Crystal & Case & Method & Remark & Result \\
\hline
TaN(100) (cubic, clean, distorted) & surface Ta atom (bonded to 5 N, and to 2 N of the adsorbate; 0.5 Å below the adsorbate-free surface's top heavy atom) beside intact adsorbed N2, surface coverage 0.65 nm⁻² & RPBE ΔSCF on r²SCAN+rVV10 geometries & its lab check passed, but had no case like this; the thin slab distorts; the surface is metastable, as it has a lower form; the slab is probably too thin, so it may be 0.4 eV off; its calibration, in a metal, may not carry over & core-level Ta 4f7/2 binding energy (from the Fermi level, calibrated to one measured line) 23.85 eV \\
bare Ta(110) & surface Ta atom (bonded to 10 Ta, and to F and Mo of the adsorbate; 0.1 Å above the adsorbate-free surface's top heavy atom; one of 2 alike) beside reacted MoF6 (split into F4Mo (on Ta) and 2 × F (on Ta)), coverage 0.81 per nm² & RPBE ΔSCF on r²SCAN+rVV10 geometries & its lab check passed, but had no case like this; other products may be lower & core-level Ta 4f7/2 binding energy (from the Fermi level, calibrated to one measured line) 22.10 eV; core-level Ta 4f7/2 binding-energy shift (relative to the substrate's own line) 0.53 eV \\